DFT results

MoWTe4 (Pmm2) was studied in hybrid DFT (HSE06) (remark: doubtful: it includes the strain energy of another functional's geometry), where its mixing energy relative to MoTe2 and WTe2 in the P-6m2 structure equals -1.495 meV atom⁻¹.